crystal	system	theory	remark	adsorption energy (negative if bound) [eV]
CH3F adsorbed on α-quartz SiO2(0001) with 9.7 geminal silanols per nm²	coverage 0.70 per nm², intact	rev-vdW-DF2//r²SCAN+rVV10	the same calculation in r2SCAN+rVV10 missed its lab check	-0.24